Simulation summary

Ag4GeTe3 (Cc) by r2SCAN+rVV10 => bulk elastic modulus 40 GPa
rhombohedral thallium protactinium plutonium sulfide Tl$_3$PaPu$_3$S$_8$ (R$\bar{3}$m, #166) by HSE06 hybrid DFT => calculated minimum vertical gap between the valence and conduction bands 1.81 eV